Simulation summary

Task: estimate the HSE06 on r2SCAN+rVV10 geometries result for Si-doped 2H-MoSe2 (P63/mmc) with 2.08% of Se sites substituted (6.7×10²⁰ cm⁻³) (bulk layered material, ordered neutral dopants, lattice constants fixed at pristine r2SCAN+rVV10 values, SOC neglected) (remark: not checked against measurements).
Answer: dopant-induced shift of the lowest CBM sublevel -0.048 eV, unfolded spectral weight of the lowest component of the split conduction band minimum 37 %, energy shift on doping of the second-lowest component of the split conduction band minimum 0.042 eV and spectral weight (split conduction band edge, 2nd-lowest level) 48 %

Q: What does TASK on r2SCAN+rVV10 geometries give for Re-doped 2H-WSe2 (P63/mmc) with 3.12% of W sites substituted (5.0×10²⁰ cm⁻³) (bulk layered crystal, periodic neutral dopants, undoped r2SCAN+rVV10 lattice, site symmetry mm2, no SOC) (remark: not checked against measurements; another form is close in energy, and other methods may prefer it)?
A: The ΔE on doping of the lowest split CBM level (minority spin) is -0.100 eV, the minority-spin spectral weight of the lowest CBM sublevel is 56 %, the doping-induced conduction-band-edge shift ΔEc for the second-lowest split component (minority spin) is 0.033 eV, the CBM spectral weight in the second lowest of its split levels (minority spin) is 11 %, the shift on doping of the third-lowest level of the split conduction band edge (minority spin) is 0.096 eV and the third-lowest split CB-edge level spectral weight, minority spin is 27 %.

Q: What does TASK on r2SCAN geometries give for O-substituted AlAs (F-43m, As-site dopant fraction 6.25%, dopant concentration 1.4×10²¹ cm⁻³) (regular array of uncharged dopant atoms, r2SCAN-optimized cell of the undoped host, site point group 3m, spin-orbit effects omitted) (remark: not checked against measurements)?
A: The ΔE on doping of the lowest split CBM level (minority spin) is -0.446 eV, the minority-spin spectral weight of the lowest CBM sublevel is 15 %, the doping-induced conduction-band-edge shift ΔEc for the second-lowest split component (minority spin) is 0.052 eV, the CBM spectral weight in the second lowest of its split levels (minority spin) is 64 %, the shift on doping of the third-lowest level of the split conduction band edge (minority spin) is 0.614 eV and the third-lowest split CB-edge level spectral weight, minority spin is 16 %.

Q: What does TASK on r2SCAN geometries give for germanium (space group Fd-3m) substitutionally doped with sulfur to 6.8×10²⁰ atoms/cm³ (1.56 atomic percent) (neutral dopants in a periodic supercell, undoped r2SCAN lattice parameters, without SOC, CBM taken at L) (remark: not checked against measurements; its carriers are neither clearly free nor bound)?
A: The dopant-induced shift of the lowest CBM sublevel is -0.777 eV, the unfolded spectral weight of the lowest component of the split conduction band minimum is 12 %, the energy shift on doping of the second-lowest component of the split conduction band minimum is -0.091 eV, the spectral weight (split conduction band edge, 2nd-lowest level) is 7 %, the shift ΔE of the third-lowest CBM-derived level upon doping is -0.043 eV and the w3 of the split conduction band minimum is 72 %.

Task: estimate the TASK on r2SCAN+rVV10 geometries result for 2H-MoTe2 (P63/mmc) with Br on 2.08% of the Te sites (5.4×10²⁰ cm⁻³) (bulk layered crystal, periodic array of neutral dopants, at the undoped r2SCAN+rVV10 lattice, site symmetry m, no spin-orbit coupling) (remark: not checked against measurements; another form is close in energy, and other methods may prefer it).
Answer: ΔE on doping of the lowest split CBM level (minority spin) -0.066 eV, minority-spin spectral weight of the lowest CBM sublevel 11 %, doping-induced conduction-band-edge shift ΔEc for the second-lowest split component (minority spin) 0.000 eV and CBM spectral weight in the second lowest of its split levels (minority spin) 79 %

Q: What does DFT (r2SCAN) give for Sn-substituted AlSb (F-43m, Al-site dopant fraction 6.25%, dopant concentration 1.1×10²¹ cm⁻³) (non-SOC calculation, ordered array of charge-neutral dopants, undoped r2SCAN+rVV10 cell parameters) (remark: not checked against measurements; its carriers are neither clearly free nor bound; the conduction band edge is ill-defined)?
A: The dopant-induced shift of the lowest CBM sublevel is -0.280 eV, the unfolded spectral weight of the lowest component of the split conduction band minimum is 39 %, the energy shift on doping of the second-lowest component of the split conduction band minimum is 0.043 eV and the spectral weight (split conduction band edge, 2nd-lowest level) is 57 %.

Task: estimate the TASK on r2SCAN geometries result for SiC (polytype 3C, space group F-43m, dopant S, Si-site dopant occupancy 6.25%, concentration 3.0×10²¹ cm⁻³) (regular array of uncharged dopant atoms, r2SCAN-optimized cell of the undoped host, site point group 3m, spin-orbit effects omitted) (remark: not checked against measurements; another form is close in energy, and other methods may prefer it; the conduction band edge is ill-defined).
Answer: dopant-induced shift of the lowest CBM sublevel -1.914 eV, unfolded spectral weight of the lowest component of the split conduction band minimum 8 %, energy shift on doping of the second-lowest component of the split conduction band minimum -1.129 eV, spectral weight (split conduction band edge, 2nd-lowest level) 7 %, shift ΔE of the third-lowest CBM-derived level upon doping 0.095 eV and w3 of the split conduction band minimum 65 %

Q: What does LAK on r2SCAN geometries give for InGaZnO4 in the R3m structure with 25% Pb occupancy of the Ga positions (dopant density 3.1×10²¹ cm⁻³) (non-SOC calculation, crystal with distinct Ga and Zn layers, ordered array of charge-neutral dopants, undoped lattice constants from r2SCAN) (remark: not checked against measurements; its carriers are neither clearly free nor bound; the conduction band edge is ill-defined)?
A: The change in energy on doping of the lowest component of the split majority-spin conduction band edge is -1.212 eV, the fraction of the majority-spin conduction-band-edge spectral weight in the lowest of its split levels is 69 %, the shift ΔE of the second-lowest CBM-derived majority-spin level upon doping is 1.352 eV and the spectral weight of the second-lowest component of the split conduction band edge, spin majority is 28 %.

Task: estimate the HSE06 on r2SCAN geometries result for cubic SrTiO3 (Pm-3m) with Si on 12.5% of the Ti sites (2.1×10²¹ cm⁻³) (periodic array of neutral dopants, at the undoped r2SCAN lattice, no spin-orbit coupling) (remark: not checked against measurements).
Answer: dopant-induced shift of the lowest CBM sublevel 0.052 eV, unfolded spectral weight of the lowest component of the split conduction band minimum 76 %, energy shift on doping of the second-lowest component of the split conduction band minimum 0.353 eV and spectral weight (split conduction band edge, 2nd-lowest level) 17 %

Task: estimate the HSE06 on r2SCAN geometries result for Pb-doped GaN (P63mc, 6.25% of Ga sites substituted, 2.7×10²¹ cm⁻³) (neutral dopants in a periodic supercell, undoped r2SCAN lattice parameters, without SOC) (remark: not checked against measurements; its carriers are neither clearly free nor bound; the conduction band edge is ill-defined).
Answer: change in energy on doping of the lowest component of the split majority-spin conduction band edge -1.524 eV, fraction of the majority-spin conduction-band-edge spectral weight in the lowest of its split levels 51 %, shift ΔE of the second-lowest CBM-derived majority-spin level upon doping 0.646 eV and spectral weight of the second-lowest component of the split conduction band edge, spin majority 47 %

Task: estimate the LAK on r2SCAN geometries result for W_Zn-doped MgZnO2 (Pmc21) at 12.5% site fraction, 2.6×10²¹ W/cm³ (ordered alloy host, neutral periodic dopants, undoped r2SCAN lattice kept, Wyckoff site symmetry m, no SOC) (remark: not checked against measurements; the host is distorted throughout the cell; another form is close in energy, and other methods may prefer it; the conduction band edge is ill-defined).
Answer: change in energy on doping of the lowest component of the split majority-spin conduction band edge -1.679 eV, fraction of the majority-spin conduction-band-edge spectral weight in the lowest of its split levels 32 %, shift ΔE of the second-lowest CBM-derived majority-spin level upon doping -0.392 eV, spectral weight of the second-lowest component of the split conduction band edge, spin majority 7 %, majority-spin shift of the third-lowest conduction-band-edge sublevel upon doping 1.433 eV and share of spectral weight in the third-lowest sublevel of the split CBM, majority spin 45 %

Task: estimate the DFT (r2SCAN) result for Te-doped SnO2 (P42/mnm, 4.17% of Sn sites substituted, 1.1×10²¹ cm⁻³) (neutral dopants in a periodic supercell, undoped r2SCAN lattice parameters, without SOC) (remark: not checked against measurements; the conduction band edge is ill-defined).
Answer: dopant-induced shift of the lowest CBM sublevel -0.855 eV, unfolded spectral weight of the lowest component of the split conduction band minimum 56 %, energy shift on doping of the second-lowest component of the split conduction band minimum 0.770 eV and spectral weight (split conduction band edge, 2nd-lowest level) 43 %

Q: What does DFT (r2SCAN) give for 4H-SiC:Mn (P63mc, [Mn] = 3.0×10²¹ cm⁻³, 6.25% of C sites) (ordered neutral dopant array, h-type site with 4 silicon neighbours, undoped r2SCAN cell, mirror (m) site symmetry, no spin-orbit coupling) (remark: not checked against measurements; another form is close in energy, and other methods may prefer it; the conduction band edge is ill-defined)?
A: The ΔE on doping of the lowest split CBM level (minority spin) is -0.568 eV, the minority-spin spectral weight of the lowest CBM sublevel is 23 %, the doping-induced conduction-band-edge shift ΔEc for the second-lowest split component (minority spin) is 0.158 eV, the CBM spectral weight in the second lowest of its split levels (minority spin) is 21 %, the shift on doping of the third-lowest level of the split conduction band edge (minority spin) is 0.249 eV and the third-lowest split CB-edge level spectral weight, minority spin is 28 %.

Q: What does TASK on r2SCAN+rVV10 geometries give for P3̅m1 HfS2 with Ta at 1.7×10²¹ cm⁻³ on 11.1% of Hf sites (bulk layered material, ordered neutral dopants, lattice constants fixed at pristine r2SCAN+rVV10 values, SOC neglected) (remark: not checked against measurements; its carriers are neither clearly free nor bound; the conduction band edge is ill-defined)?
A: The change in energy on doping of the lowest component of the split majority-spin conduction band edge is -0.507 eV, the fraction of the majority-spin conduction-band-edge spectral weight in the lowest of its split levels is 66 %, the shift ΔE of the second-lowest CBM-derived majority-spin level upon doping is 0.365 eV and the spectral weight of the second-lowest component of the split conduction band edge, spin majority is 32 %.

Q: What does HSE06 on r2SCAN geometries give for the 4H polytype of SiC (P6₃mc) in which cadmium occupies 1.56% of the carbon sites (7.6×10²⁰ dopants per cm³) (periodic supercell, dopant charge state q = 0, h site next to 4 Si, undoped r2SCAN cell parameters, site point group 3m, SOC not included) (remark: not checked against measurements)?
A: The ΔE on doping of the lowest split CBM level (minority spin) is 0.008 eV, the minority-spin spectral weight of the lowest CBM sublevel is 19 %, the doping-induced conduction-band-edge shift ΔEc for the second-lowest split component (minority spin) is 0.078 eV and the CBM spectral weight in the second lowest of its split levels (minority spin) is 63 %.

Task: estimate the TASK on r2SCAN geometries result for ZnO (P63mc) with Tl on 2.78% of the Zn sites (1.2×10²¹ cm⁻³) (periodic array of neutral dopants, at the undoped r2SCAN lattice, no spin-orbit coupling) (remark: not checked against measurements; its carriers are neither clearly free nor bound; the conduction band edge is ill-defined).
Answer: change in energy on doping of the lowest component of the split majority-spin conduction band edge -0.844 eV, fraction of the majority-spin conduction-band-edge spectral weight in the lowest of its split levels 58 %, shift ΔE of the second-lowest CBM-derived majority-spin level upon doping 0.771 eV and spectral weight of the second-lowest component of the split conduction band edge, spin majority 40 %

Q: What does r2SCAN on r2SCAN+rVV10 geometries give for Fe-doped 2H-MoSe2 (P63/mmc) with 4.17% of Mo sites substituted (6.7×10²⁰ cm⁻³) (bulk layered crystal, periodic neutral dopants, undoped r2SCAN+rVV10 lattice, site symmetry mm2, no SOC) (remark: not checked against measurements; another form is close in energy, and other methods may prefer it)?
A: The change in energy on doping of the lowest component of the split majority-spin conduction band edge is -0.022 eV, the fraction of the majority-spin conduction-band-edge spectral weight in the lowest of its split levels is 40 %, the shift ΔE of the second-lowest CBM-derived majority-spin level upon doping is 0.029 eV, the spectral weight of the second-lowest component of the split conduction band edge, spin majority is 15 %, the majority-spin shift of the third-lowest conduction-band-edge sublevel upon doping is 0.095 eV and the share of spectral weight in the third-lowest sublevel of the split CBM, majority spin is 19 %.

Task: estimate the LAK on r2SCAN geometries result for SiC (polytype 3C, space group F-43m, dopant Pb, C-site dopant occupancy 3.12%, concentration 1.5×10²¹ cm⁻³) (neutral dopants in a periodic supercell, undoped r2SCAN lattice parameters, without SOC) (remark: not checked against measurements; the conduction band edge is ill-defined).
Answer: dopant-induced shift of the lowest CBM sublevel -0.539 eV, unfolded spectral weight of the lowest component of the split conduction band minimum 30 %, energy shift on doping of the second-lowest component of the split conduction band minimum 0.151 eV and spectral weight (split conduction band edge, 2nd-lowest level) 64 %

Q: What does TASK on r2SCAN geometries give for F-43m InSb containing 9.0×10²⁰ cm⁻³ of C_In defects (6.25% of In sites) (non-SOC calculation, ordered array of charge-neutral dopants, undoped r2SCAN+rVV10 cell parameters) (remark: not checked against measurements; its carriers are neither clearly free nor bound; the conduction band edge is ill-defined)?
A: The dopant-induced shift of the lowest CBM sublevel is -0.918 eV, the unfolded spectral weight of the lowest component of the split conduction band minimum is 60 %, the energy shift on doping of the second-lowest component of the split conduction band minimum is 1.117 eV and the spectral weight (split conduction band edge, 2nd-lowest level) is 36 %.

Task: estimate the HSE06 on r2SCAN geometries result for the 4H polytype of SiC (P6₃mc) in which manganese occupies 1.56% of the silicon sites (7.6×10²⁰ dopants per cm³) (neutral dopant in a periodic supercell, quasi-cubic site with 4 C neighbors, undoped r2SCAN lattice parameters, 3m site symmetry, without SOC) (remark: not checked against measurements; another form is close in energy, and other methods may prefer it).
Answer: ΔE on doping of the lowest split CBM level (minority spin) -0.043 eV, minority-spin spectral weight of the lowest CBM sublevel 81 %, doping-induced conduction-band-edge shift ΔEc for the second-lowest split component (minority spin) 0.068 eV and CBM spectral weight in the second lowest of its split levels (minority spin) 12 %

Task: estimate the HSE06 on r2SCAN+rVV10 geometries result for γ-InSe (R3m) doped with Si on 6.25% of the In sites (1.1×10²¹ cm⁻³) (bulk, supercell with neutral dopants, site next to 3 Se and 1 In in the upper (+z) half-layer, fixed undoped r2SCAN+rVV10 lattice, Wyckoff site symmetry 3m, spin-orbit coupling omitted) (remark: not checked against measurements; another form is close in energy, and other methods may prefer it).
Answer: dopant-induced shift of the lowest CBM sublevel -0.432 eV, unfolded spectral weight of the lowest component of the split conduction band minimum 63 %, energy shift on doping of the second-lowest component of the split conduction band minimum 0.368 eV and spectral weight (split conduction band edge, 2nd-lowest level) 33 %

Task: estimate the LAK on r2SCAN geometries result for 4H-SiC (P63mc) with Bi on 1.56% of the C sites (7.6×10²⁰ cm⁻³) (periodic array of neutral dopants, site beside 4 Si (hexagonal), at the undoped r2SCAN lattice, site symmetry 3m, no spin-orbit coupling) (remark: not checked against measurements; another form is close in energy, and other methods may prefer it; its carriers are neither clearly free nor bound; the conduction band edge is ill-defined).
Answer: dopant-induced shift of the lowest CBM sublevel -0.558 eV, unfolded spectral weight of the lowest component of the split conduction band minimum 19 %, energy shift on doping of the second-lowest component of the split conduction band minimum -0.150 eV, spectral weight (split conduction band edge, 2nd-lowest level) 11 %, shift ΔE of the third-lowest CBM-derived level upon doping 0.019 eV and w3 of the split conduction band minimum 63 %

Q: What does LAK on r2SCAN geometries give for Te-substituted BAs (F-43m, As-site dopant fraction 3.12%, dopant concentration 1.1×10²¹ cm⁻³) (neutral dopants in a periodic supercell, undoped r2SCAN lattice parameters, without SOC) (remark: not checked against measurements)?
A: The dopant-induced shift of the lowest CBM sublevel is -0.123 eV, the unfolded spectral weight of the lowest component of the split conduction band minimum is 74 %, the energy shift on doping of the second-lowest component of the split conduction band minimum is -0.041 eV and the spectral weight (split conduction band edge, 2nd-lowest level) is 25 %.

Q: What does HSE06 on r2SCAN geometries give for O-substituted GaP (F-43m, P-site dopant fraction 6.25%, dopant concentration 1.5×10²¹ cm⁻³) (neutral dopants in a periodic supercell, undoped r2SCAN lattice parameters, without SOC) (remark: not checked against measurements)?
A: The ΔE on doping of the lowest split CBM level (minority spin) is -0.788 eV, the minority-spin spectral weight of the lowest CBM sublevel is 10 %, the doping-induced conduction-band-edge shift ΔEc for the second-lowest split component (minority spin) is 0.115 eV and the CBM spectral weight in the second lowest of its split levels (minority spin) is 82 %.

Q: What does LAK on r2SCAN geometries give for InGaZnO4 (R3m) with Te on 11.1% of the In sites (1.4×10²¹ cm⁻³) (crystal with Ga and Zn in separate layers, periodic array of neutral dopants, at the undoped r2SCAN lattice, site symmetry m, no spin-orbit coupling) (remark: not checked against measurements; another form is close in energy, and other methods may prefer it)?
A: The dopant-induced shift of the lowest CBM sublevel is -1.490 eV, the unfolded spectral weight of the lowest component of the split conduction band minimum is 25 %, the energy shift on doping of the second-lowest component of the split conduction band minimum is 0.334 eV and the spectral weight (split conduction band edge, 2nd-lowest level) is 71 %.

Q: What does DFT (r2SCAN) give for F-43m GaSb containing 2.7×10²⁰ cm⁻³ of Ge_Ga defects (1.56% of Ga sites) (non-SOC calculation, ordered array of charge-neutral dopants, undoped r2SCAN+rVV10 cell parameters) (remark: not checked against measurements; the conduction band edge is ill-defined)?
A: The dopant-induced shift of the lowest CBM sublevel is -0.199 eV, the unfolded spectral weight of the lowest component of the split conduction band minimum is 44 %, the energy shift on doping of the second-lowest component of the split conduction band minimum is 0.056 eV and the spectral weight (split conduction band edge, 2nd-lowest level) is 52 %.

Q: What does LAK on r2SCAN geometries give for 4H-SiC (P63mc) with O on 1.56% of the Si sites (7.6×10²⁰ cm⁻³) (periodic array of neutral dopants, site beside 4 C (hexagonal), at the undoped r2SCAN lattice, site symmetry m, no spin-orbit coupling) (remark: not checked against measurements; another form is close in energy, and other methods may prefer it)?
A: The ΔE on doping of the lowest split CBM level (minority spin) is -0.013 eV, the minority-spin spectral weight of the lowest CBM sublevel is 26 %, the doping-induced conduction-band-edge shift ΔEc for the second-lowest split component (minority spin) is 0.076 eV and the CBM spectral weight in the second lowest of its split levels (minority spin) is 54 %.

Task: estimate the DFT (r2SCAN) result for O-substituted GaAlAs2 (P-4m2, 3.12% of As atoms replaced, dopant density 6.8×10²⁰ cm⁻³) (ordered alloy host, neutral periodic dopants, undoped r2SCAN lattice kept, Wyckoff site symmetry m, no SOC) (remark: not checked against measurements; another form is close in energy, and other methods may prefer it; the conduction band edge is ill-defined).
Answer: change in energy on doping of the lowest component of the split majority-spin conduction band edge -0.997 eV, fraction of the majority-spin conduction-band-edge spectral weight in the lowest of its split levels 11 %, shift ΔE of the second-lowest CBM-derived majority-spin level upon doping -0.037 eV, spectral weight of the second-lowest component of the split conduction band edge, spin majority 38 %, majority-spin shift of the third-lowest conduction-band-edge sublevel upon doping 0.066 eV and share of spectral weight in the third-lowest sublevel of the split CBM, majority spin 24 %

Task: estimate the LAK on r2SCAN+rVV10 geometries result for 2H-WSe2 (P63/mmc) with Os on 4.17% of the W sites (6.7×10²⁰ cm⁻³) (bulk layered crystal, periodic array of neutral dopants, at the undoped r2SCAN+rVV10 lattice, site symmetry mm2, no spin-orbit coupling) (remark: not checked against measurements).
Answer: dopant-induced shift of the lowest CBM sublevel -0.159 eV, unfolded spectral weight of the lowest component of the split conduction band minimum 24 %, energy shift on doping of the second-lowest component of the split conduction band minimum -0.098 eV, spectral weight (split conduction band edge, 2nd-lowest level) 19 %, shift ΔE of the third-lowest CBM-derived level upon doping -0.007 eV and w3 of the split conduction band minimum 29 %

Task: estimate the LAK on r2SCAN geometries result for S-substituted BAs (F-43m, As-site dopant fraction 3.12%, dopant concentration 1.1×10²¹ cm⁻³) (neutral dopants in a periodic supercell, undoped r2SCAN lattice parameters, without SOC) (remark: not checked against measurements).
Answer: dopant-induced shift of the lowest CBM sublevel -0.127 eV, unfolded spectral weight of the lowest component of the split conduction band minimum 76 %, energy shift on doping of the second-lowest component of the split conduction band minimum -0.063 eV and spectral weight (split conduction band edge, 2nd-lowest level) 19 %